Computed values

* Co₂MnSi(111) on a MgO₂H₂(0001) substrate: r2SCAN+rVV10 with HSE06 band edges (remark: this method failed a lab check: a barrier's change between two metals on one substrate) electron barrier 1.94 eV, hole barrier 4.61 eV